* Ni2AuIn4, (10-11)-oriented film, thickness: approx. 7 Å, indexing: ordered cell, substitution: Sn for outermost In: PBEsol nearest-neighbor distance averaged over all atoms 2.584 Å, thickness between the outermost atoms 5.730 Å, distance from a substituted site to the nearest host atom in the film 2.514 Å
* RbNa2TaSe4 in I-42m, tetragonal, (100) surface plane, 11.3 Å thick film: HSE06 theoretical Eg 2.8 eV
* Pt2Al3 in P-3m1, trigonal: r2SCAN+SOC N(E) within ~0.4 eV of EF 0.177 states/eV per atom
* SrRu2GeP in I4mm, tetragonal: HSE06 N(E) within ~0.4 eV of EF 0.335 states/eV per atom
* Ba2PdAu3Ga4 in P-4m2, tetragonal, neutral Ba vacancy (V_Ba), 30-atom supercell, referenced to the pure elements: r2SCAN+SOC (remark: doubtful: it includes the strain energy of another functional's geometry) E_form 3.5 eV
* Au2Ag5Al in Pbam, orthorhombic: r2SCAN N(E) within ~0.4 eV of EF 0.273 states/eV per atom
* WPO4F in C2/c, monoclinic: rMS-RPBEl N(E) within ~0.4 eV of EF 0.679 states/eV per atom
* HfMoO4 in I4_1/amd, tetragonal, (110) surface plane, 7.0 Å thick film: HISS electron affinity (EA) 1.9 eV